Calculated properties

Crystal & Symmetry & Theory & Remark & Result \\
\hline
Fe6CoNi2Pd3 & C2/m & r2SCAN meta-GGA & - & net spin moment 1.9 Bohr magnetons per atom \\
RuTi2V2 & No. 166 & r2SCAN meta-GGA & without LO-TO splitting & highest-frequency Γ mode without LO–TO splitting 301 1/cm \\